compound & space group & system & method & result \\
\hline
ordered Hf$_{0.5}$Zr$_{0.5}$O$_2$ & No. 7 & substitutional C on the O site adjacent to substitutional La on the Zr site, polar orthorhombic phase, Hf and Zr in alternate (001) planes, charge 0, at a 3-fold site of O, C1 symmetry, local vibrational mode: the only one, mainly a stretch of O-C & r²SCAN & proportion of the vibrational mode's kinetic energy localised on the carbon of the defect 0.61; fraction of the mode's kinetic energy on one O atom 1.44 Å from the defect C atom 0.37 \\
C & Fd-3m & Be on C's site next to Be on C's site, charge 0, spin 1, about C3v symmetry, nucleus: Be with 3 C at 1.77 Å and 1 Be at 1.86 Å, part of the defect, 1.77 Å from the atom with the most spin & PBEsol on HSE06 geometries & ⁹Be isotropic hyperfine interaction constant a 3.69 MHz; axial component b of the beryllium-9 hyperfine tensor (A∥ = A$_{iso}$ + 2b) 0.86 MHz; C$_Q$(⁹Be) 0.55 MHz; net spin within the atom's Voronoi cell 0.134 electrons \\